5-layer stack of MoS2 in AbA BaB AcA CaC AcA stacking, atomic planes listed from the bottom, A/B/C for anions and a/b/c for cations; HSE06 on r2SCAN+rVV10 geometries (remark: not checked against measurements); energy of the conduction band bottom at K with the top-side vacuum level set to zero: -4.270 eV; proportion of the conduction-band-edge state localised in layer 1 from the bottom: 0.00 %; proportion of the conduction-band-edge state localised in layer 2 from the bottom: 100 %; proportion of the conduction-band-edge state localised in layer 3 from the bottom: 0.00 %; proportion of the conduction-band-edge state localised in layer 4 from the bottom: 0.00 %; proportion of the conduction-band-edge state localised in layer 5 from the bottom: 0.00 %
beta-Ga2O3, diffusion of interstitial bromine, path: the lowest for long-range travel along one line, charge +1; HSE06 (remark: not checked against measurements); activation barrier for hopping: 0.20 eV; volume of migration, defined as +∂Em/∂p: -2.8 Å³; ∂Em/∂ε_biax in the (001) plane, tensile strain positive: 41 meV/%; dE_m/dε (uniaxial stress ∥ [100], tensile ε > 0): -72 meV/%